Relaxed structures from a DFT study of an adlayer of atomic C on Al-terminated Ni2Al3(10-11)

They can include metastable forms and reference structures, such as a clean host or a free molecule. Learned potentials proposed many of the starting structures, and made any amorphous part.

A slab (Al60C12Ni30), relaxed in rev-vdW-DF2 with the first 50 atoms held:
102
Lattice="11.7163 0 0 -5.5533 10.3166 0 0 0 22.5" pbc="T T F"
Al 5.361 1.13 6
Al 1.908 3.193 6
Al -1.546 5.256 6
Al 6.716 7.32 6
Al 3.262 9.383 6
Al 2.685 0.572 6.107
Al 8.154 1.882 6.054
Al -0.769 2.635 6.107
Al 4.7 3.946 6.054
Al 7.493 4.698 6.107
Al 1.246 6.009 6.054
Al 4.039 6.762 6.107
Al -2.208 8.072 6.054
Al 0.585 8.825 6.107
Al 6.055 10.136 6.054
Ni 9.837 0.777 7.418
Ni 6.383 2.841 7.418
Ni 2.929 4.904 7.418
Ni -0.524 6.967 7.418
Ni -3.978 9.031 7.418
Ni 7.162 0.221 7.528
Ni 3.708 2.284 7.528
Ni 0.254 4.348 7.528
Ni -3.2 6.411 7.528
Ni 5.063 8.474 7.528
Al 2.598 0.427 8.839
Al -0.856 2.49 8.839
Al 7.407 4.553 8.839
Al 3.953 6.617 8.839
Al 0.499 8.68 8.839
Al 5.391 1.179 8.892
Al 8.184 1.932 8.946
Al 1.937 3.243 8.892
Al 4.73 3.995 8.946
Al -1.517 5.306 8.892
Al 1.276 6.059 8.946
Al 6.746 7.369 8.892
Al -2.178 8.122 8.946
Al 3.292 9.433 8.892
Al 6.085 10.185 8.946
Ni 7.074 0.074 10.257
Ni 3.62 2.138 10.257
Ni 0.166 4.201 10.257
Ni -3.287 6.264 10.257
Ni 4.975 8.328 10.257
Ni 0.945 1.582 10.366
Ni 9.207 3.645 10.366
Ni 5.753 5.708 10.366
Ni 2.299 7.771 10.366
Ni -1.155 9.835 10.366
Al 1.247 5.84 11.616
Al 3.941 6.567 11.586
Al 5.984 10.054 11.563
Al 2.61 0.43 11.723
Al 8.016 1.768 11.65
Al -0.853 2.489 11.727
Al 4.597 3.864 11.662
Al 7.433 4.579 11.677
Al -2.232 7.913 11.69
Al 0.512 8.783 11.695
Al 5.367 1.23 11.792
Al 1.963 3.26 11.772
Al -1.461 5.317 11.9
Al 6.738 7.414 11.882
Al 3.36 9.454 11.886
Ni 2.262 7.588 12.962
Ni 0.773 1.278 13.07
Ni 6.323 3.03 13.096
Ni 9.028 3.366 13.053
Ni 5.674 5.606 13.061
Ni -0.139 7.075 13.074
Ni 3.001 5.036 13.157
Ni -3.964 9.13 13.185
Ni -1.403 9.572 13.179
Ni 9.767 0.954 13.253
C 3.483 8.875 14.022
C 6.169 7.332 14.14
Al 5.41 9.226 14.284
Al 5.011 1.553 14.515
Al 1.89 3.31 14.481
Al 7.407 4.818 14.546
Al 4.152 6.944 14.469
C 0.371 0.414 14.815
C 9.279 2.413 14.783
Al -1.559 7.13 14.788
Al 1.737 9.087 14.809
C -2.47 8.961 15.002
Al 2.317 0.475 15.111
Al -0.515 2.135 15.12
C 6.134 3.415 15.071
Al -1.697 4.354 15.099
C 0.389 7.541 15.109
C 3.142 5.401 15.157
Al 7.465 1.936 15.303
C 3.281 2.147 15.251
C 0.218 4.001 15.271
Al 1.198 5.748 15.284
Al -3.942 7.504 15.252
C 6.309 0.327 15.438
C -2.892 5.864 15.393
Al 4.283 3.857 15.479
Al -0.591 9.281 15.663

A slab (Al60C13Ni30), relaxed in rev-vdW-DF2 with the first 50 atoms held:
103
Lattice="11.7163 0 0 -5.5533 10.3166 0 0 0 22.5" pbc="T T F"
Al 5.361 1.13 6
Al 1.908 3.193 6
Al -1.546 5.256 6
Al 6.716 7.32 6
Al 3.262 9.383 6
Al 2.685 0.572 6.107
Al 8.154 1.882 6.054
Al -0.769 2.635 6.107
Al 4.7 3.946 6.054
Al 7.493 4.698 6.107
Al 1.246 6.009 6.054
Al 4.039 6.762 6.107
Al -2.208 8.072 6.054
Al 0.585 8.825 6.107
Al 6.055 10.136 6.054
Ni 9.837 0.777 7.418
Ni 6.383 2.841 7.418
Ni 2.929 4.904 7.418
Ni -0.524 6.967 7.418
Ni -3.978 9.031 7.418
Ni 7.162 0.221 7.528
Ni 3.708 2.284 7.528
Ni 0.254 4.348 7.528
Ni -3.2 6.411 7.528
Ni 5.063 8.474 7.528
Al 2.598 0.427 8.839
Al -0.856 2.49 8.839
Al 7.407 4.553 8.839
Al 3.953 6.617 8.839
Al 0.499 8.68 8.839
Al 5.391 1.179 8.892
Al 8.184 1.932 8.946
Al 1.937 3.243 8.892
Al 4.73 3.995 8.946
Al -1.517 5.306 8.892
Al 1.276 6.059 8.946
Al 6.746 7.369 8.892
Al -2.178 8.122 8.946
Al 3.292 9.433 8.892
Al 6.085 10.185 8.946
Ni 7.074 0.074 10.257
Ni 3.62 2.138 10.257
Ni 0.166 4.201 10.257
Ni -3.287 6.264 10.257
Ni 4.975 8.328 10.257
Ni 0.945 1.582 10.366
Ni 9.207 3.645 10.366
Ni 5.753 5.708 10.366
Ni 2.299 7.771 10.366
Ni -1.155 9.835 10.366
Al -2.279 8.017 11.543
Al 8.031 1.826 11.634
Al 7.38 4.552 11.627
Al 5.859 10.065 11.64
Al 2.635 0.37 11.69
Al 4.693 3.85 11.67
Al 1.187 5.913 11.674
Al 3.951 6.663 11.664
Al 0.496 8.699 11.697
Al 2.001 3.354 11.778
Al -1.544 5.34 11.819
Al 6.76 7.377 11.832
Al 3.27 9.502 11.818
Al 5.389 1.189 11.871
Al -0.668 2.618 11.89
Ni 2.176 7.64 13.023
Ni 0.905 1.044 13.135
Ni 9.727 1.04 13.082
Ni 9.082 3.487 13.13
Ni 3.175 5.022 13.115
Ni -0.531 7.046 13.075
Ni -3.967 9.035 13.131
Ni 6.46 3.032 13.194
C 0.793 2.926 13.326
Ni 5.584 5.737 13.264
Ni -1.247 9.485 13.3
C -1.927 5.306 14.012
C 7.038 7.051 14.119
Al -2.676 7.298 14.15
Al 7.731 5.133 14.454
Al 5.431 1.291 14.645
Al -0.612 3.653 14.592
Al 2.938 0.569 14.706
Al 4.127 7.481 14.696
C 9.861 2.115 14.755
Al 2.068 3.337 14.787
C 4.08 5.52 14.784
C -4.405 10.263 14.773
C -1.077 8.036 14.91
Al 0.594 8.988 14.854
C 2.14 7.817 14.969
Al 10.972 0.495 15.07
C 6.807 3.559 15.085
Al 7.979 2.01 15.235
C 3.721 2.271 15.18
Al 4.885 3.847 15.229
Al 2.154 5.926 15.223
Al 6.546 8.54 15.329
Al -0.561 6.131 15.352
C 6.953 0.376 15.498
C 0.74 4.7 15.644
C 4.752 9.067 15.717
Al 2.879 9.48 15.75

A slab (Al60C13Ni30), relaxed in rev-vdW-DF2 with the first 50 atoms held:
103
Lattice="11.7163 0 0 -5.5533 10.3166 0 0 0 22.5" pbc="T T F"
Al 5.361 1.13 6
Al 1.908 3.193 6
Al -1.546 5.256 6
Al 6.716 7.32 6
Al 3.262 9.383 6
Al 2.685 0.572 6.107
Al 8.154 1.882 6.054
Al -0.769 2.635 6.107
Al 4.7 3.946 6.054
Al 7.493 4.698 6.107
Al 1.246 6.009 6.054
Al 4.039 6.762 6.107
Al -2.208 8.072 6.054
Al 0.585 8.825 6.107
Al 6.055 10.136 6.054
Ni 9.837 0.777 7.418
Ni 6.383 2.841 7.418
Ni 2.929 4.904 7.418
Ni -0.524 6.967 7.418
Ni -3.978 9.031 7.418
Ni 7.162 0.221 7.528
Ni 3.708 2.284 7.528
Ni 0.254 4.348 7.528
Ni -3.2 6.411 7.528
Ni 5.063 8.474 7.528
Al 2.598 0.427 8.839
Al -0.856 2.49 8.839
Al 7.407 4.553 8.839
Al 3.953 6.617 8.839
Al 0.499 8.68 8.839
Al 5.391 1.179 8.892
Al 8.184 1.932 8.946
Al 1.937 3.243 8.892
Al 4.73 3.995 8.946
Al -1.517 5.306 8.892
Al 1.276 6.059 8.946
Al 6.746 7.369 8.892
Al -2.178 8.122 8.946
Al 3.292 9.433 8.892
Al 6.085 10.185 8.946
Ni 7.074 0.074 10.257
Ni 3.62 2.138 10.257
Ni 0.166 4.201 10.257
Ni -3.287 6.264 10.257
Ni 4.975 8.328 10.257
Ni 0.945 1.582 10.366
Ni 9.207 3.645 10.366
Ni 5.753 5.708 10.366
Ni 2.299 7.771 10.366
Ni -1.155 9.835 10.366
Al -2.256 8.018 11.549
Al 8.048 1.815 11.645
Al 7.371 4.535 11.619
Al 5.874 10.048 11.622
Al 2.649 0.391 11.713
Al 4.686 3.845 11.655
Al 1.189 5.913 11.676
Al 3.957 6.66 11.668
Al 0.484 8.708 11.72
Al 5.409 1.219 11.792
Al 1.976 3.35 11.8
Al 6.766 7.354 11.841
Al 3.273 9.507 11.795
Al -0.712 2.6 11.865
Al -1.546 5.35 11.853
Ni 2.176 7.659 13.002
Ni 0.841 1.038 13.141
Ni 9.051 3.467 13.127
Ni 3.194 5.003 13.105
Ni -3.951 9.06 13.1
Ni 9.689 0.985 13.152
Ni 6.442 3.032 13.198
Ni 5.557 5.682 13.244
Ni -0.481 7.046 13.157
C 0.722 2.907 13.315
Ni -1.281 9.431 13.374
C -1.992 5.283 14.026
C 7.014 7.007 14.024
Al -2.71 7.287 14.128
Al 7.69 5.126 14.449
Al 5.323 1.256 14.497
Al -0.698 3.616 14.572
Al 2.855 0.515 14.748
Al 2.896 9.644 14.69
C 9.759 2.095 14.822
Al 1.987 3.29 14.811
C 4.019 5.539 14.773
Al 1.885 5.886 14.827
C -4.517 10.28 14.775
C 1.993 7.802 14.924
C -1.151 8.014 14.995
Al 6.316 8.53 15.006
C 6.725 3.604 15.103
C 3.649 2.239 15.151
Al 4.802 3.83 15.212
C 6.874 0.392 15.339
Al 10.912 0.548 15.274
Al 7.872 2.052 15.32
Al 0.49 8.957 15.291
Al -0.708 6.065 15.441
Al 3.863 7.364 15.416
C 0.638 4.649 15.627
C 4.595 9.098 15.642

A slab (Al60C13Ni30), relaxed in rev-vdW-DF2 with the first 50 atoms held:
103
Lattice="11.7163 0 0 -5.5533 10.3166 0 0 0 22.5" pbc="T T F"
Al 5.361 1.13 6
Al 1.908 3.193 6
Al -1.546 5.256 6
Al 6.716 7.32 6
Al 3.262 9.383 6
Al 2.685 0.572 6.107
Al 8.154 1.882 6.054
Al -0.769 2.635 6.107
Al 4.7 3.946 6.054
Al 7.493 4.698 6.107
Al 1.246 6.009 6.054
Al 4.039 6.762 6.107
Al -2.208 8.072 6.054
Al 0.585 8.825 6.107
Al 6.055 10.136 6.054
Ni 9.837 0.777 7.418
Ni 6.383 2.841 7.418
Ni 2.929 4.904 7.418
Ni -0.524 6.967 7.418
Ni -3.978 9.031 7.418
Ni 7.162 0.221 7.528
Ni 3.708 2.284 7.528
Ni 0.254 4.348 7.528
Ni -3.2 6.411 7.528
Ni 5.063 8.474 7.528
Al 2.598 0.427 8.839
Al -0.856 2.49 8.839
Al 7.407 4.553 8.839
Al 3.953 6.617 8.839
Al 0.499 8.68 8.839
Al 5.391 1.179 8.892
Al 8.184 1.932 8.946
Al 1.937 3.243 8.892
Al 4.73 3.995 8.946
Al -1.517 5.306 8.892
Al 1.276 6.059 8.946
Al 6.746 7.369 8.892
Al -2.178 8.122 8.946
Al 3.292 9.433 8.892
Al 6.085 10.185 8.946
Ni 7.074 0.074 10.257
Ni 3.62 2.138 10.257
Ni 0.166 4.201 10.257
Ni -3.287 6.264 10.257
Ni 4.975 8.328 10.257
Ni 0.945 1.582 10.366
Ni 9.207 3.645 10.366
Ni 5.753 5.708 10.366
Ni 2.299 7.771 10.366
Ni -1.155 9.835 10.366
Al -2.233 8.03 11.503
Al 7.36 4.476 11.625
Al 2.647 0.539 11.702
Al 8.057 1.79 11.657
Al -0.859 2.445 11.663
Al 4.665 3.816 11.658
Al 1.137 5.875 11.715
Al 3.915 6.592 11.663
Al 0.575 8.777 11.702
Al 5.989 9.975 11.716
Al 5.418 1.225 11.797
Al 1.941 3.276 11.781
Al 3.319 9.452 11.781
Al -1.592 5.331 11.924
Al 6.803 7.315 11.925
Ni 9.747 0.874 13.108
Ni 0.822 1.358 13.067
Ni 3.057 4.871 13.109
Ni 2.161 7.558 13.067
Ni -1.265 9.649 13.053
Ni 6.452 2.955 13.161
Ni -0.466 7.279 13.152
Ni -3.731 9.229 13.152
Ni 9.233 3.239 13.264
Ni 5.384 5.538 13.265
C -2.315 5.056 13.934
C 6.905 6.546 13.934
Al -2.855 6.986 13.913
Al 7.542 4.778 14.54
Al -0.549 5.413 14.539
Al 6.387 8.27 14.544
Al 5.433 1.247 14.594
Al 2.12 2.952 14.637
Al 2.951 9.455 14.637
C -1.261 8.279 14.69
C -2.474 9.004 14.691
C 9.661 1.908 14.827
C 4.009 5.282 14.828
C 0.888 1.264 15.03
C 2.048 7.569 15.029
Al 10.919 0.333 15.125
Al 2.028 5.645 15.133
C 6.63 3.252 15.202
Al 3.998 7.167 15.243
C 6.912 0.152 15.306
Al 2.633 0.497 15.28
C 3.768 2.03 15.307
Al -0.391 2.788 15.251
Al 0.546 8.743 15.278
Al 7.852 1.818 15.43
Al 4.789 3.648 15.431
C 0.732 4.299 15.424
C 4.796 8.871 15.422

A slab (Al60C13Ni30), relaxed in rev-vdW-DF2 with the first 50 atoms held:
103
Lattice="11.7163 0 0 -5.5533 10.3166 0 0 0 22.5" pbc="T T F"
Al 5.361 1.13 6
Al 1.908 3.193 6
Al -1.546 5.256 6
Al 6.716 7.32 6
Al 3.262 9.383 6
Al 2.685 0.572 6.107
Al 8.154 1.882 6.054
Al -0.769 2.635 6.107
Al 4.7 3.946 6.054
Al 7.493 4.698 6.107
Al 1.246 6.009 6.054
Al 4.039 6.762 6.107
Al -2.208 8.072 6.054
Al 0.585 8.825 6.107
Al 6.055 10.136 6.054
Ni 9.837 0.777 7.418
Ni 6.383 2.841 7.418
Ni 2.929 4.904 7.418
Ni -0.524 6.967 7.418
Ni -3.978 9.031 7.418
Ni 7.162 0.221 7.528
Ni 3.708 2.284 7.528
Ni 0.254 4.348 7.528
Ni -3.2 6.411 7.528
Ni 5.063 8.474 7.528
Al 2.598 0.427 8.839
Al -0.856 2.49 8.839
Al 7.407 4.553 8.839
Al 3.953 6.617 8.839
Al 0.499 8.68 8.839
Al 5.391 1.179 8.892
Al 8.184 1.932 8.946
Al 1.937 3.243 8.892
Al 4.73 3.995 8.946
Al -1.517 5.306 8.892
Al 1.276 6.059 8.946
Al 6.746 7.369 8.892
Al -2.178 8.122 8.946
Al 3.292 9.433 8.892
Al 6.085 10.185 8.946
Ni 7.074 0.074 10.257
Ni 3.62 2.138 10.257
Ni 0.166 4.201 10.257
Ni -3.287 6.264 10.257
Ni 4.975 8.328 10.257
Ni 0.945 1.582 10.366
Ni 9.207 3.645 10.366
Ni 5.753 5.708 10.366
Ni 2.299 7.771 10.366
Ni -1.155 9.835 10.366
Al 2.6 0.422 11.648
Al -0.886 2.459 11.593
Al 7.403 4.527 11.62
Al 8.103 1.78 11.684
Al 1.962 3.28 11.703
Al 4.712 3.827 11.685
Al 1.168 5.9 11.695
Al 3.916 6.554 11.677
Al -2.287 8.006 11.679
Al 5.961 9.995 11.676
Al 5.437 1.256 11.806
Al 0.469 8.677 11.757
Al 3.319 9.493 11.778
Al -1.499 5.357 11.865
Al 6.772 7.357 11.9
Ni 0.803 1.429 12.957
Ni 2.206 7.606 12.95
Ni 9.894 0.931 13.145
Ni -1.232 9.795 13.054
Ni 6.602 3.027 13.192
Ni 9.28 3.428 13.157
Ni 3.004 4.762 13.168
Ni -3.897 9.178 13.152
Ni 5.427 5.632 13.281
Ni -0.722 7.125 13.374
C 1.761 2.933 13.703
C 6.955 6.919 13.911
C -1.567 5.181 13.953
Al 2.795 1.173 14.435
Al 8.162 5.406 14.387
Al -0.144 3.529 14.501
Al 5.425 1.111 14.643
C 10.224 2.025 14.732
Al 4.289 7.272 14.814
C 2.343 7.843 14.822
C 7.234 3.754 14.917
C 4.02 5.287 14.882
Al 3.182 9.619 14.945
Al -2.228 8.94 15.039
Al 0.687 8.86 14.989
Al 11.415 0.386 15.067
Al 8.208 2.048 15.12
Al 2.072 6.013 15.118
C -3.907 9.986 15.131
C 7.143 0.395 15.219
Al 5.271 3.808 15.236
Al 6.709 8.336 15.225
Al 2.609 3.591 15.417
C 4.086 2.249 15.5
C -0.845 7.736 15.477
C 4.948 9.014 15.463
Al -0.644 5.84 15.625
C 0.902 4.657 15.832

A slab (Al60C15Ni30), relaxed in rev-vdW-DF2 with the first 50 atoms held:
105
Lattice="11.7163 0 0 -5.5533 10.3166 0 0 0 22.5" pbc="T T F"
Al 5.361 1.13 6
Al 1.908 3.193 6
Al -1.546 5.256 6
Al 6.716 7.32 6
Al 3.262 9.383 6
Al 2.685 0.572 6.107
Al 8.154 1.882 6.054
Al -0.769 2.635 6.107
Al 4.7 3.946 6.054
Al 7.493 4.698 6.107
Al 1.246 6.009 6.054
Al 4.039 6.762 6.107
Al -2.208 8.072 6.054
Al 0.585 8.825 6.107
Al 6.055 10.136 6.054
Ni 9.837 0.777 7.418
Ni 6.383 2.841 7.418
Ni 2.929 4.904 7.418
Ni -0.524 6.967 7.418
Ni -3.978 9.031 7.418
Ni 7.162 0.221 7.528
Ni 3.708 2.284 7.528
Ni 0.254 4.348 7.528
Ni -3.2 6.411 7.528
Ni 5.063 8.474 7.528
Al 2.598 0.427 8.839
Al -0.856 2.49 8.839
Al 7.407 4.553 8.839
Al 3.953 6.617 8.839
Al 0.499 8.68 8.839
Al 5.391 1.179 8.892
Al 8.184 1.932 8.946
Al 1.937 3.243 8.892
Al 4.73 3.995 8.946
Al -1.517 5.306 8.892
Al 1.276 6.059 8.946
Al 6.746 7.369 8.892
Al -2.178 8.122 8.946
Al 3.292 9.433 8.892
Al 6.085 10.185 8.946
Ni 7.074 0.074 10.257
Ni 3.62 2.138 10.257
Ni 0.166 4.201 10.257
Ni -3.287 6.264 10.257
Ni 4.975 8.328 10.257
Ni 0.945 1.582 10.366
Ni 9.207 3.645 10.366
Ni 5.753 5.708 10.366
Ni 2.299 7.771 10.366
Ni -1.155 9.835 10.366
Al 3.89 6.55 11.579
Al 0.483 8.589 11.624
Al 2.618 0.364 11.698
Al 8.15 1.791 11.694
Al -0.824 2.541 11.692
Al 4.688 3.812 11.678
Al 7.33 4.534 11.686
Al 1.164 5.889 11.731
Al 6.739 7.431 11.741
Al -2.318 7.99 11.672
Al 5.982 10.107 11.71
Al 5.419 1.176 11.793
Al 1.972 3.272 11.77
Al -1.526 5.338 11.773
Al 3.373 9.559 11.802
Ni 2.304 7.701 12.871
Ni 5.456 5.747 13.074
Ni -1.029 9.537 13.105
Ni 10.02 1.099 13.226
Ni 1.133 1.387 13.193
Ni 8.914 3.689 13.172
Ni 3.063 4.868 13.181
Ni -0.674 7.016 13.212
Ni 6.487 2.725 13.29
Ni -4.077 9.076 13.28
C 6.695 7.174 13.74
C 5.227 0.992 13.817
C 1.856 3.263 13.815
C -1.568 5.212 13.818
Al 3.279 1.677 14.548
Al 8.098 5.748 14.486
Al -0.082 3.823 14.58
C 4.181 5.628 14.643
Al 4.389 7.581 14.641
C 2.561 8.404 14.603
Al 1.021 9.741 14.612
C 1.941 0.084 14.704
C 7.428 3.803 14.683
C -0.465 8.326 14.744
C 10.593 2.044 14.825
Al 1.205 7.031 14.977
Al 5.42 4.183 15.069
Al -2.352 8.765 15.122
Al -0.06 0.321 15.17
Al 8.581 2.198 15.21
Al 2.62 4.282 15.519
Al -1.206 6.257 15.595
Al 6.889 7.926 15.627
Al 5.773 1.673 15.698
C 0.743 5.303 15.733
C 5.234 8.995 15.834
C 7.501 0.707 15.906
C 4.181 2.864 15.878
C -3.051 7.07 15.893
Al 3.381 9.679 15.897

A slab (Al60C15Ni30), relaxed in rev-vdW-DF2 with the first 50 atoms held:
105
Lattice="11.7163 0 0 -5.5533 10.3166 0 0 0 22.5" pbc="T T F"
Al 5.361 1.13 6
Al 1.908 3.193 6
Al -1.546 5.256 6
Al 6.716 7.32 6
Al 3.262 9.383 6
Al 2.685 0.572 6.107
Al 8.154 1.882 6.054
Al -0.769 2.635 6.107
Al 4.7 3.946 6.054
Al 7.493 4.698 6.107
Al 1.246 6.009 6.054
Al 4.039 6.762 6.107
Al -2.208 8.072 6.054
Al 0.585 8.825 6.107
Al 6.055 10.136 6.054
Ni 9.837 0.777 7.418
Ni 6.383 2.841 7.418
Ni 2.929 4.904 7.418
Ni -0.524 6.967 7.418
Ni -3.978 9.031 7.418
Ni 7.162 0.221 7.528
Ni 3.708 2.284 7.528
Ni 0.254 4.348 7.528
Ni -3.2 6.411 7.528
Ni 5.063 8.474 7.528
Al 2.598 0.427 8.839
Al -0.856 2.49 8.839
Al 7.407 4.553 8.839
Al 3.953 6.617 8.839
Al 0.499 8.68 8.839
Al 5.391 1.179 8.892
Al 8.184 1.932 8.946
Al 1.937 3.243 8.892
Al 4.73 3.995 8.946
Al -1.517 5.306 8.892
Al 1.276 6.059 8.946
Al 6.746 7.369 8.892
Al -2.178 8.122 8.946
Al 3.292 9.433 8.892
Al 6.085 10.185 8.946
Ni 7.074 0.074 10.257
Ni 3.62 2.138 10.257
Ni 0.166 4.201 10.257
Ni -3.287 6.264 10.257
Ni 4.975 8.328 10.257
Ni 0.945 1.582 10.366
Ni 9.207 3.645 10.366
Ni 5.753 5.708 10.366
Ni 2.299 7.771 10.366
Ni -1.155 9.835 10.366
Al 2.628 0.36 11.669
Al 8.044 1.825 11.684
Al -0.826 2.423 11.669
Al 4.59 3.888 11.684
Al 7.436 4.486 11.669
Al 1.136 5.951 11.684
Al 3.982 6.55 11.669
Al -2.317 8.014 11.684
Al 0.529 8.613 11.669
Al 5.945 10.078 11.684
Al 5.377 1.242 11.77
Al 1.924 3.306 11.77
Al -1.53 5.369 11.77
Al 6.732 7.432 11.77
Al 3.278 9.496 11.77
Ni 1.091 1.367 13.088
Ni 9.353 3.43 13.088
Ni 5.899 5.494 13.088
Ni 2.445 7.557 13.088
Ni -1.008 9.62 13.088
Ni 9.716 0.884 13.227
Ni 6.261 2.947 13.227
Ni 2.808 5.01 13.227
Ni -0.645 7.073 13.226
Ni -4.099 9.137 13.226
C 4.994 1.191 13.779
C 1.54 3.254 13.778
C -1.914 5.318 13.779
C 6.349 7.382 13.779
C 2.894 9.444 13.779
Al 3.079 1.789 14.503
Al -0.374 3.853 14.503
Al 7.888 5.917 14.503
Al 4.434 7.98 14.503
Al 0.98 10.043 14.503
C 1.845 0.12 14.695
C 10.107 2.184 14.695
C 6.654 4.247 14.695
C 3.2 6.31 14.695
C -0.254 8.373 14.695
Al -0.157 0.574 15.016
Al 8.105 2.636 15.015
Al 4.651 4.699 15.015
Al 1.197 6.762 15.015
Al -2.256 8.826 15.016
Al 8.98 0.053 15.578
Al 5.526 2.116 15.579
Al 2.072 4.18 15.578
Al -1.381 6.244 15.578
Al 6.881 8.308 15.578
C 7.242 1.07 15.813
C 3.788 3.133 15.812
C 0.334 5.196 15.812
C -3.119 7.26 15.812
C 5.143 9.323 15.812

A slab (Al60C15Ni30), relaxed in rev-vdW-DF2 with the first 50 atoms held:
105
Lattice="11.7163 0 0 -5.5533 10.3166 0 0 0 22.5" pbc="T T F"
Al 5.361 1.13 6
Al 1.908 3.193 6
Al -1.546 5.256 6
Al 6.716 7.32 6
Al 3.262 9.383 6
Al 2.685 0.572 6.107
Al 8.154 1.882 6.054
Al -0.769 2.635 6.107
Al 4.7 3.946 6.054
Al 7.493 4.698 6.107
Al 1.246 6.009 6.054
Al 4.039 6.762 6.107
Al -2.208 8.072 6.054
Al 0.585 8.825 6.107
Al 6.055 10.136 6.054
Ni 9.837 0.777 7.418
Ni 6.383 2.841 7.418
Ni 2.929 4.904 7.418
Ni -0.524 6.967 7.418
Ni -3.978 9.031 7.418
Ni 7.162 0.221 7.528
Ni 3.708 2.284 7.528
Ni 0.254 4.348 7.528
Ni -3.2 6.411 7.528
Ni 5.063 8.474 7.528
Al 2.598 0.427 8.839
Al -0.856 2.49 8.839
Al 7.407 4.553 8.839
Al 3.953 6.617 8.839
Al 0.499 8.68 8.839
Al 5.391 1.179 8.892
Al 8.184 1.932 8.946
Al 1.937 3.243 8.892
Al 4.73 3.995 8.946
Al -1.517 5.306 8.892
Al 1.276 6.059 8.946
Al 6.746 7.369 8.892
Al -2.178 8.122 8.946
Al 3.292 9.433 8.892
Al 6.085 10.185 8.946
Ni 7.074 0.074 10.257
Ni 3.62 2.138 10.257
Ni 0.166 4.201 10.257
Ni -3.287 6.264 10.257
Ni 4.975 8.328 10.257
Ni 0.945 1.582 10.366
Ni 9.207 3.645 10.366
Ni 5.753 5.708 10.366
Ni 2.299 7.771 10.366
Ni -1.155 9.835 10.366
Al 2.627 0.359 11.669
Al 8.043 1.825 11.684
Al -0.826 2.423 11.669
Al 4.59 3.888 11.684
Al 7.436 4.486 11.669
Al 1.136 5.952 11.684
Al 3.982 6.549 11.669
Al -2.318 8.015 11.684
Al 0.529 8.613 11.669
Al 5.944 10.078 11.684
Al 5.376 1.242 11.77
Al 1.923 3.305 11.77
Al -1.531 5.369 11.77
Al 6.731 7.432 11.77
Al 3.277 9.495 11.77
Ni 1.092 1.366 13.087
Ni 9.354 3.429 13.087
Ni 5.901 5.493 13.087
Ni 2.447 7.556 13.087
Ni -1.007 9.619 13.088
Ni 9.714 0.883 13.23
Ni 6.26 2.946 13.23
Ni 2.806 5.01 13.229
Ni -0.647 7.073 13.229
Ni -4.101 9.136 13.229
C 4.996 1.191 13.778
C 1.542 3.255 13.778
C -1.912 5.319 13.778
C 6.351 7.382 13.778
C 2.897 9.445 13.778
Al 3.082 1.792 14.5
Al -0.372 3.855 14.5
Al 7.891 5.919 14.5
Al 4.438 7.982 14.5
Al 0.983 10.045 14.501
C 1.848 0.123 14.691
C 10.111 2.186 14.692
C 6.658 4.25 14.691
C 3.204 6.312 14.691
C -0.25 8.375 14.692
Al -0.156 0.573 15.015
Al 8.106 2.636 15.015
Al 4.653 4.698 15.015
Al 1.199 6.762 15.015
Al -2.255 8.826 15.015
Al 8.981 0.05 15.581
Al 5.527 2.112 15.582
Al 2.074 4.176 15.581
Al -1.38 6.24 15.58
Al 6.882 8.304 15.581
C 7.245 1.069 15.814
C 3.792 3.132 15.813
C 0.338 5.196 15.813
C -3.116 7.26 15.813
C 5.146 9.323 15.813
